Simulation summary

r2SCAN on HSE06 geometries run on monoclinic hafnium dioxide (space group P21/c), F_O–In_Hf center, charge +1, spin 1/2, on the O site with 3 Hf at a mean 2.08 Å, about C1 symmetry, nucleus: O with 2 Hf at 2.04 to 2.10 Å and 1 In at 2.09 Å, 2.81 Å from the atom with the most spin (remark: in a test radical the isotropic part was over 25% off the all-electron value) finished: isotropic ¹⁷O hyperfine constant A_iso = -7.54 MHz, electron–nuclear dipolar coupling constant T for ¹⁷O (A∥ = A_iso + 2T) = -8.17 MHz